First-principles data

Formula & Symmetry & Theory & Remark & Result \\
\hline
lanthanum praseodymium silver oxide (LaPrAg$_2$O$_5$) & Cm & DFT (PBEsol) & - & magnetic moment 0.14 Bohr magnetons per atom \\
lanthanum indium oxide (La$_3$InO$_3$) & C2/m & hybrid DFT (HSE06) & doubtful & electronic DOS in a window of about ±0.4 eV centered on the Fermi energy 0.165 states/eV per atom \\